Simulation summary

formula  case  theory  remark  result
a-HfO$_2$ with 6.7 F/nm²  (cyclopentadienyl)tris(dimethylamido)hafnium adsorbed, 1.19 nm² slab cell, gas phase at 10 Pa  transition-state theory on HSE06-D3(BJ)//r2SCAN+rVV10  not checked against measurements; one patch of a glass that a learned potential made; the slab has a lower form  base-10 logarithm of the equilibrium fractional coverage of the intact adsorbate at 250 °C, without reactions 0.0
clean copper (100) surface  tricarbonyl(trimethylenemethane)ruthenium adsorbed on a full inhibitor layer of butanethiol (bound by BuSH → C4H9S* + ½ H2; 5.9 per nm²), 1.01 nm² slab cell, gas phase at 10 Pa  transition-state theory on optB88-vdW//r2SCAN+rVV10  not checked against measurements; with estimated vibrations  base-10 logarithm of the equilibrium fractional coverage of the intact adsorbate at 250 °C, without reactions -9.8
clean ruthenium (0001) surface  triisobutylaluminium adsorbed on a full inhibitor layer of aniline (bound by aniline → C6H6N* + ½ H2; 1.9 per nm²), less one molecule per cell,, 1.57 nm² slab cell, gas phase at 10 Pa  transition-state theory on optB88-vdW//r2SCAN+rVV10  not checked against measurements; with estimated vibrations  base-10 logarithm of the equilibrium fractional coverage of the intact adsorbate at 250 °C, without reactions 0.0
clean tungsten (110) surface  tetrakis(dimethylamido)hafnium adsorbed on a full inhibitor layer of (3-aminopropyl)triethoxysilane (bound by APTES → SiC7H18NO2* + C2H5O*; 1.3 per nm²), 1.48 nm² slab cell, gas phase at 10 Pa  transition-state theory on rev-vdW-DF2//r2SCAN+rVV10  not checked against measurements; its electronic state is in doubt; the reference layer relaxed to a lower form; with estimated vibrations  base-10 logarithm of the equilibrium fractional coverage of the intact adsorbate at 250 °C, without reactions -10.2
methylated amorphous SiO$_2$ with 2.8 Si-CH$_3$/nm² and 1.4 OH/nm² (model of SiOCH)  tris(tert-butoxy)(hydroxy)silane adsorbed on a full inhibitor layer of (dimethylamino)trimethylsilane (bound by SiMe3(NMe2) + H* → SiC3H9* + C2H7N; 0.7 per nm²), 1.45 nm² slab cell, gas phase at 10 Pa  transition-state theory on ωB97M-V//r2SCAN+rVV10  not checked against measurements; one patch of a glass that a learned potential made; the slab may have a lower form; with estimated vibrations  base-10 logarithm of the equilibrium fractional coverage of the intact adsorbate at 250 °C, without reactions -6.6
clean TiSi$_2$(001) with the C54 structure  MoCl5 adsorbed on a full inhibitor layer of 3-hexyne (bound by hexyne → C6H9* + H*; 2.6 per nm²), 1.57 nm² slab cell, gas phase at 10 Pa  transition-state theory on r2SCAN+rVV10  not checked against measurements; the adsorbed precursor has a lower state, perhaps behind a barrier; the slab has a lower form; with estimated vibrations  base-10 logarithm of the equilibrium fractional coverage of the intact adsorbate at 400 °C, without reactions 0.0
distorted bare cubic TaN(100) surface  tetrakis(dimethylamido)hafnium adsorbed on a full inhibitor layer of 3-hexyne (bound by hexyne → C6H9* + ½ H2; 3.2 per nm²), less one molecule per cell,, 1.54 nm² slab cell, gas phase at 10 Pa  transition-state theory on r2SCAN+rVV10  not checked against measurements; its electronic state is in doubt; the ideal slab's distortion is peculiar to this cell; with estimated vibrations  base-10 logarithm of the equilibrium fractional coverage of the intact adsorbate at 250 °C, without reactions -5.4
hydroxylated rutile SnO$_2$ (110) slab with 4.7 terminal OH/nm² and 4.7 bridging OH/nm²  tetrakis(dimethylamido)hafnium adsorbed, 1.29 nm² slab cell, gas phase at 10 Pa  transition-state theory on optB88-vdW//r2SCAN+rVV10  not checked against measurements; a lower, reacted state exists; an electron probably moves on adsorption; sensitive to the slab's thickness  base-10 logarithm of the equilibrium fractional coverage of the intact adsorbate at 250 °C, without reactions -1.7
hydroxylated (0001) surface of wurtzite ZnO with 5.6 bridging OH groups per nm²  MoF6 adsorbed, 1.08 nm² slab cell, gas phase at 10 Pa  transition-state theory on optB88-vdW//r2SCAN+rVV10  not checked against measurements; includes a rearrangement of the surface; the polar slab has an unscreened field  base-10 logarithm of the equilibrium fractional coverage of the intact adsorbate at 250 °C, without reactions 0.0
amorphous Al$_2$O$_3$ with 7.2 OH/nm²  Mo(CO)6 adsorbed on a full inhibitor layer of octylphosphonic acid (bound by OctPO3H2 → OctPO3H2*; 4.5 per nm²), 1.11 nm² slab cell, gas phase at 10 Pa  transition-state theory on optB88-vdW//r2SCAN+rVV10  not checked against measurements; one patch of a glass that a learned potential made; the reference layer relaxed to a lower form; the slab has a lower form; with estimated vibrations  base-10 logarithm of the equilibrium fractional coverage of the intact adsorbate at 250 °C, without reactions -6.8
bare TiN(100) slab  tris(acetylacetonato)rhodium adsorbed, 1.78 nm² slab cell, gas phase at 10 Pa  transition-state theory on r2SCAN+rVV10  not checked against measurements; crowded by its periodic images; the adsorbed molecule has a nearly broken bond  base-10 logarithm of the equilibrium fractional coverage of the intact adsorbate at 250 °C, without reactions 0.0
clean rhodium (111) surface  MoO2Cl2 adsorbed on a full inhibitor layer of butanethiol (bound by BuSH → C4H9S* + ½ H2; 7.0 per nm²), less one molecule per cell,, 0.99 nm² slab cell, gas phase at 10 Pa  transition-state theory on rev-vdW-DF2//r2SCAN+rVV10  not checked against measurements; its electronic state is in doubt; r2SCAN+rVV10's magnetism here may be an artefact; the reference layer relaxed to a lower form; with estimated vibrations  base-10 logarithm of the equilibrium fractional coverage of the intact adsorbate at 400 °C, without reactions -8.7
amorphous WO3 with 4.1 OH per nm² (a model of tungsten's native oxide), carrying the product of Mo(PhEt)2 → Mo(PhEt)* + PhEt  H2 adsorbed, 1.46 nm² slab cell, gas phase at 10 Pa  transition-state theory on r2SCAN+rVV10  not checked against measurements; one patch of a glass that a learned potential made; the precursor's own reaction is doubtful  base-10 logarithm of the equilibrium fractional coverage of the intact adsorbate at 250 °C, without reactions -7.8
amorphous MoO$_3$ with an OH density of 4.1 nm⁻², as a model of native Mo oxide  H2 adsorbed on a full inhibitor layer of 3-hexyne (bound by hexyne + H* → C6H11*; 2.7 per nm²), 1.46 nm² slab cell, gas phase at 10 Pa  transition-state theory on r2SCAN+rVV10  this method missed its lab check on layers' densities and losses; one patch of a glass that a learned potential made  base-10 logarithm of the equilibrium fractional coverage of the intact adsorbate at 250 °C, without reactions -8.2
wurtzite CoO(0001) with 5.7 bridging OH per nm² (a model of cobalt's native oxide)  HfCl4 adsorbed on a full inhibitor layer of 3-hexyne (bound by hexyne + H* → C6H11*; 2.8 per nm²), less one molecule per cell,, 1.40 nm² cell, gas at 10 Pa  transition-state theory on optB88-vdW//r2SCAN+rVV10  not checked against measurements; this method nearly closes the oxide's gap; with estimated vibrations  base-10 logarithm of the equilibrium fractional coverage of the intact adsorbate at 250 °C, without reactions 0.0
(OH + H)/Si(100)-(2×1) (1 OH and 1 H per dimer, all OH on the same side of the row)  MoOCl4 adsorbed, 1.18 nm² slab cell, gas phase at 10 Pa  transition-state theory on rev-vdW-DF2//r2SCAN+rVV10  not checked against measurements; an electron probably moves on adsorption  base-10 logarithm of the equilibrium fractional coverage of the intact adsorbate at 250 °C, without reactions -3.0